DFT results

Task: estimate the TM result for NaSrBa2 in Pmmm, orthorhombic.
Answer: formation energy 0.05 eV per atom

Task: estimate the LAK result for SnCoMnTi in F-43m, cubic.
Answer: formation energy 0.08 eV per atom

Task: estimate the PET-MAD-S 1.6 (machine-learned potential) result for In5PtZr in P4/mmm, tetragonal.
Answer: formation energy -0.39 eV per atom

Q: What does PET-OMat-S (machine-learned potential) give for In2Zn2PtPdTi2 in P-4m2, tetragonal?
A: The formation energy is -0.38 eV per atom.

Task: estimate the mBEEF result for Cs3TeO4H in P-43m, cubic.
Answer: formation energy -1.37 eV per atom

Q: What does LDA give for AlGaSc2N4 in P4mm, tetragonal?
A: The formation energy is -1.59 eV per atom.

Task: estimate the HSE06 result for SrMgNF in R3m, rhombohedral.
Answer: formation energy -1.73 eV per atom

Task: estimate the r2SCAN+SOC result for Sn3Mg3S5Te in P3m1.
Answer: formation energy -0.89 eV per atom

Q: What does MACE-MPA-0 (machine-learned potential) give for Hg3Mg2SeTe4 in R3m, rhombohedral?
A: The formation energy is -0.47 eV per atom.

Task: estimate the mBEEF result for TiFeNiAl in F-43m.
Answer: formation energy -0.61 eV per atom

Q: What does SCAN give for GaRuGe in F-43m, cubic?
A: The formation energy is -0.16 eV per atom.

Q: What does HSE06 give for Pt6MoMg in P4/mmm, tetragonal (remark: doubtful: it includes the strain energy of another functional's geometry)?
A: The formation energy is -0.52 eV per atom.

Task: estimate the PBEsol result for SrCd4O5 in I4/m, tetragonal.
Answer: formation energy -1.42 eV per atom

Task: estimate the r2SCAN result for diiron boride in C2/m, monoclinic.
Answer: formation energy -0.20 eV per atom
Experimentally, Fe2B (tetragonal, I4/mcm) has a formation enthalpy of -71.2 kJ/mol.

Q: What does r2SCAN give for Ag2CdSnSe3S in Pm?
A: The formation energy is -0.36 eV per atom.

Q: What does MACE-MPA-0 (machine-learned potential) give for AuAgW10 in C2/m, monoclinic?
A: The formation energy is 0.34 eV per atom.